Ir₆Ti₂B (#225), point defect V_Ir⁰, 36-atom simulation cell
functional: PBEsol
average DOS within approximately ±0.4 eV of the Fermi level: 0.379 states/eV per atom

Sn₂Ta (#140), (101) facet, 6.5 Å thin film
functional: r²SCAN
remark: doubtful: the cells may differ in a second way, such as a distortion that only some of them made, so their differences needn't come from the stated change
nearest-neighbor distance averaged over all atoms: 2.809 Å
vertical distance between the film's topmost and bottommost nuclei: 5.093 Å
minimum interatomic distance: 2.787 Å

Ga7P2As3Sb2 (P1), Cd substituting for Ga (site 7 of 7), 1 in 14
functional: MACE-MPA-0 (machine-learned potential)
substitutional energy: 0.5 eV

CuLa₄O₇ (#12), point defect Ba_La (8-fold site), substituted fraction x = 1/12
functional: vdW-DF-C09
remark: doubtful: it includes the strain energy of another functional's geometry
substitutional energy: 3.3 eV

BiY₂O₂ (#139), point defect Ga_Bi, substituted fraction x = 1/5
functional: r²SCAN
substitutional energy: 1.6 eV

Zr2AuGe2 (P4/mbm), (100) surface, 6.8 Å film
functional: rev-vdW-DF2
average DOS within approximately ±0.2 eV of the Fermi level: 0.789 states/eV per atom

IrPtTe6 (R-3), (11-20) surface, 13.1 Å film
functional: PBEsol
workfunction: 4.6 eV

Cu4CaCdSi2Te8 (Amm2)
functional: PBEsol
hole conductivity effective mass (directional harmonic mean): 0.150 m_e
mixing energy relative to Cu₂CaSiTe₄ and Cu₂CdSiTe₄ in the I4̄2m structure: 9.113 meV/atom